First-principles data

melt-quenched amorphous InGaZnO₄ (quench rate 3 K/ps), Ga atom (bonded to 4 O; 3.77 Å from the defect) at an O vacancy (charge 0; the missing O was bonded to 1 In, 1 Ga and 2 Zn; nearest metals In at 1.5 Å, Ga at 1.8 Å, Zn at 2.2 Å, Zn at 2.7 Å and Ga at 3.5 Å) by LAK on r²SCAN geometries (remark: such values missed their lab check; a learned potential made the glass; includes a lasting rearrangement of the glass) => ⁷¹Ga quadrupole coupling constant (C_Q) 15.9 MHz